Calculated properties

With PBEsol on r2SCAN geometries, we obtain for the recoil ejection of Hf from the surface of hydroxylated monoclinic HfO2(-111), with 2.3 terminal OH and 2.3 bridging OH per nm², then modified (OH replaced by F: 4.6 per nm²) (kick along the outward normal to the Hf atom, which has 5 Hf-O and 2 Hf-F bonds to the surface and lies 1.19 Å below the highest atom, 1.31 nm² cell at 0 K) (remark: not checked against measurements) a neutral Hf removal energy at frozen geometry of 25.62 eV.